Calculations on fourfold vacancy beside Zr and Mg in polar HfO2 at Δμ(O) = −2 eV with r²SCAN (Freysoldt) yield a depth of the first electron of 1.62 eV, a relaxation energy of the first electron of 1.07 eV, a correlation energy U of 0.475 eV and a binding energy of 1.46 eV.